Calculated properties

crystal; symmetry; theory; shear modulus G [GPa]; Young's modulus of elasticity [GPa]; observed
Ta₃Ru₈Al₃Sn₂; No. 166; r2SCAN+rVV10; 134; 342; -
YB₂C; No. 55; r²SCAN; 148; 350; -
BaLa₂ZnSe₄S; No. 140; r2SCAN+rVV10; 30; 77; -
CsLa₃SnTe₃; No. 10; r2SCAN+rVV10; 20; 51; -
NaInGeSe4; I-4; r2SCAN+rVV10; 10; 26; -
vanadium(V) oxide; No. 14; r2SCAN+U; 25; 59; -
CsScF₄; No. 59; r²SCAN; 19; 48; -
Y₃ScO₆; No. 146; r²SCAN; 70; 183; -
Ag₅CuV₂O₈; No. 1; r²SCAN; 16; 45; -
RaRhAl4; Pmma; GGA-PBEsol; 36; 89; -
α-PbO2-type germania; No. 60; r2SCAN+rVV10; 150; 380; "GeO2 (amorphous): Young's modulus 43.1 GPa; GeO2 (amorphous, vitreous): shear modulus 18.1 GPa (298 K)"
AgCuIn2Te2Se2; C2; r2SCAN+rVV10; 17; 46; -